[r²SCAN ΔSCF on r²SCAN+rVV10 geometries] pristine surface of amorphous Al2O3, surface Al atom (bonded to 4 O, and to Cl of the adsorbate; 1.0 Å below the adsorbate-free surface's top heavy atom) beside reacted ZrCl4 (split into Cl3Zr (on Al and O) and Cl (on Al)), adsorbate coverage of 0.90 per nm² (remark: its lab check passed, but had no case like this; one small patch, and a learned potential made the glass; other products may be lower): Al 2p3/2 binding energy shift relative to the substrate peak = 0.35 eV, initial-state Al 2p3/2 chemical shift referenced to the substrate signal = 0.43 eV, Al 2p3/2 core-level shift from the substrate line (final-state part only) = -0.08 eV
[r²SCAN ΔSCF on r²SCAN+rVV10 geometries] bare (10-10) face of AlN, surface Al atom (bonded to H and 3 N; 0.1 Å above the adsorbate-free surface's top heavy atom) beside reacted SiH3(NiPr2) (split into C6H16NSi (on Al and N) and H (on Al)), adsorbate coverage of 1.08 per nm² (remark: its lab check passed, but had no case like this; other products may be lower): Al 2p3/2 binding energy shift relative to the substrate peak = 0.56 eV, initial-state Al 2p3/2 chemical shift referenced to the substrate signal = 0.42 eV, Al 2p3/2 core-level shift from the substrate line (final-state part only) = 0.14 eV